Calculated properties

1. Cl adsorbed on free-standing single-layer 2H-WS2: r²SCAN+rVV10 (remark: not checked against measurements) formation energy of the neutral defect relative to gas-phase Cl2 0.49 eV
2. Bi_S defect in a free-standing 2H-MoS2 monolayer: rev-vdW-DF2 (remark: a lower bound, as the guest's own compounds aren't counted; not checked against measurements) E^f[D^0] at the Mo-rich limit, with solid Bi as the Bi reservoir 1.17 eV, E^f[D^0] at the S-rich limit, with solid Bi as the Bi reservoir 2.51 eV
3. O adatom on freestanding monolayer 1T-SnS2: rev-vdW-DF2 (remark: the same atoms are lower as another defect; not checked against measurements) formation energy of the neutral defect relative to gas-phase O2 -0.88 eV
4. Cr adsorbed on free-standing single-layer 2H-MoTe2: r²SCAN+rVV10 (remark: the same atoms are lower as another defect; not checked against measurements) E_f(q = 0), μ_Cr = μ(bcc Cr) 2.62 eV
5. W on Mo's site beside an adatom of H in free-standing monolayer 2H-MoSe2: rev-vdW-DF2 (remark: the same atoms are lower as another defect; not checked against measurements) formation energy when neutral (from bcc W, H2 gas and bcc Mo) 2.12 eV
6. Sn_In in free-standing monolayer InSe: r²SCAN+rVV10 (remark: a lower bound, as the guest's own compounds aren't counted; not checked against measurements) E_form (neutral, In-rich, α-Sn reservoir) 1.47 eV, E_form (neutral, Se-rich, α-Sn reservoir) 0.28 eV
7. Zn_Ga in free-standing monolayer GaSe: HSE06 (remark: not checked against measurements) formation energy when neutral (from hcp Zn and solid Ga) 0.96 eV
8. substitutional defect W_Zr in an unsupported 1T-ZrSe2 sheet one monolayer thick: HSE06 (remark: not checked against measurements) formation energy when neutral (from bcc W and hcp Zr) 4.44 eV
9. single Bi atom adsorbed on suspended single-layer black phosphorus: r²SCAN+rVV10 (remark: not checked against measurements) formation energy for q = 0 with μ_Bi = E(bulk Bi) 1.92 eV
10. WSe2 (2H, freestanding monolayer, 4% biaxial tension) with Nb in place of one W atom: r²SCAN+rVV10 (remark: a lower bound, as the guest's own compounds aren't counted; not checked against measurements) defect formation energy in the neutral charge state, W-rich limit, bulk bcc Nb as the Nb reservoir -1.37 eV, defect formation energy in the neutral charge state, Se-rich limit, bulk bcc Nb as the Nb reservoir -2.85 eV
11. O_Te in free-standing monolayer GaTe: HSE06 (remark: a lower bound, as the guest's own compounds aren't counted; not checked against measurements) formation energy at q = 0 under gallium-rich conditions with O2 gas as the oxygen source -2.03 eV, formation energy at q = 0 under tellurium-rich conditions with O2 gas as the oxygen source -1.09 eV
12. Sb adatom on freestanding monolayer 1T-SnSe2: rev-vdW-DF2 (remark: depends on the cell's size; not checked against measurements) formation energy for q = 0 with μ_Sb = E(bulk Sb) 0.44 eV
13. Si_BV_N centre in freestanding single-layer hexagonal BN: HSE06 (remark: a lower bound, as the guest's own compounds aren't counted; not checked against measurements) E^f(q = 0) at the B-rich limit, Si chemical potential set by bulk Si in the diamond structure 4.78 eV, E^f(q = 0) at the N-rich limit, Si chemical potential set by bulk Si in the diamond structure 4.78 eV
14. substitutional defect P_Se in an unsupported 1T-HfSe2 sheet one monolayer thick: rev-vdW-DF2 (remark: depends on the cell's size; not checked against measurements) formation energy when neutral (from black P and solid Se) 1.76 eV
15. substitutional defect Br_S in an unsupported 1T-HfS2 sheet one monolayer thick: rev-vdW-DF2 (remark: depends on the cell's size; a lower bound, as the guest's own compounds aren't counted; not checked against measurements) E^f[D^0] at the Hf-rich limit, with solid Br as the Br reservoir -2.01 eV, E^f[D^0] at the S-rich limit, with solid Br as the Br reservoir 0.35 eV
16. intralayer N interstitial in free-standing monolayer MoSi2N4: HSE06 (remark: the same atoms are lower as another defect; not checked against measurements) formation energy of the neutral defect relative to gas-phase N2 6.18 eV
17. Ta replacing one Mo atom in an isolated Janus MoSSe monolayer of 2H type: HSE06 (remark: not checked against measurements) E_f (q = 0) relative to bcc Ta and bcc Mo -0.36 eV
18. Te on S's site in free-standing monolayer 1T-ZrS2: HSE06 (remark: not checked against measurements) ΔHf for q = 0 with solid Te and α-S as reservoirs 1.10 eV